Calculated properties

When a (010)-oriented surface of Ti$_{5}$NbIr$_{6}$ intermetallic (Immm) (10.5 Å slab) is calculated with PBEsol, the DOS within ~0.2 eV of E$_{F}$ is 0.609 states/eV per atom.
When RhLaAsF (P4/nmm) is calculated with HSE06 (remark: doubtful: the average over energy may be far from the value at the Fermi level itself, and can even change the other way), the DOS within ~0.2 eV of E$_{F}$ is 0.209 states/eV per atom.
We ran HSE06 on the silver selenide Ag$_{5}$Se$_{4}$ (I4/m) and found that its DOS within ~0.2 eV of E$_{F}$ is 0.383 states/eV per atom.
We ran HSE06 on a (110)-oriented surface of ruthenium rhodium aluminum silicide RuRhAlSi (F$\bar{4}$3m) (10.4 Å slab) and found that its DOS within ~0.2 eV of E$_{F}$ is 0.308 states/eV per atom.
We ran LDA on a (100)-oriented slab of barium rhodium palladium antimonide BaRhPdSb$_{2}$ (ca. 9 Å thick, in the ordered crystal's own setting) and found that its DOS within ~0.2 eV of E$_{F}$ is 0.686 states/eV per atom.
We ran PBEsol on the (110) surface of CaLa2Zn (P4mm) (10.3 Å film) and found that its DOS within ~0.2 eV of E$_{F}$ is 1.220 states/eV per atom.
We ran AM05 on Ta5Fe (P4/mmm) and found that its DOS within ~0.2 eV of E$_{F}$ is 0.848 states/eV per atom, its spin polarization ratio near the Fermi energy is 5.91 % and its maximum local spin moment is 0.810 μB.
When a (001)-oriented surface of nickel copper selenide Ni$_{4}$CuSe$_{8}$ (F$\bar{4}$3m) (4.9 Å slab) is calculated with r2SCAN, the DOS within ~0.2 eV of E$_{F}$ is 0.641 states/eV per atom.